DFT results

DFT (LDA) run on ordered YSe₀.₇₅S₀.₂₅ (space group Pm3̄m, No. 221) finished: longitudinal speed of sound in a polycrystal = 5.040 km/s, transverse speed of sound in a polycrystal = 2.591 km/s, elastic Debye temperature = 308.8 K